Calculated properties

- F-terminated Si(100)-(2×1) (one F per dimer atom), surface Si atom (bonded to H and 3 Si; 1.5 Å below the adsorbate-free surface's top heavy atom) beside reacted trisilylamine (split into FH8NSi3 (with F from the slab, with no bond to the surface) and H (on Si)), coverage 0.85 per nm²: r2SCAN+rVV10 (remark: other products may be lower) Si–H bond length 1.48 Å, minimum bond distance r_min(Si–Si) 2.35 Å, longest Si–Si bond length 2.41 Å